Simulation summary

[r²SCAN] TbAgPd6O8 (Pm-3) (remark: 4f levels left out): calculated VBM–CBM gap = 0.00 eV
[r²SCAN] Nb3AlC2 (P63/mmc): bulk resistivity at room temperature = 57.9 μΩ·cm
[r²SCAN] diopside (CaMgSi2O6): largest principal value of the r2SCAN BTE lattice thermal conductivity tensor at 300 K = 10.58 W/m-K
[r²SCAN] AgInGeSe4 (I-4): enthalpy of formation = -0.45 eV per atom
[r²SCAN] SrCu3Si2(201) (C2/m): WF = 3.22 eV
[TASK] SrCaMgAs2 (Cmc2_1): calculated min. direct gap minus Eg (TASK mGGA) = 0.25 eV
[r²SCAN] NdGaC (C2/m): r2SCAN product λ⟨ω²⟩ of EPC constant and mean square phonon frequency = 364 meV², logarithmic average phonon frequency ω_log in r2SCAN = 19.7 meV
[r²SCAN] Ti3Au4 (I4/mmm) (remark: the magnetic order is undecided): magnetic moment = 0.09 μB per atom